Simulation summary

PBE0-D3(BJ)/SMD//B3LYP-D4 with no outer waters gives the aqueous equilibrium [Zr(H3SiO4)(OH)(H2O)6]²⁺ + H4SiO4 ⇌ [Zr(H3SiO4)2(H2O)6]²⁺ + H2O (ligand, in any protonation state: silicate) (remark: not checked against measurements, and ωB97M-V/SMD's mean absolute error on binding constants is 9.3 log units) a decimal logarithm of the equilibrium constant K at 25 °C of 3.6.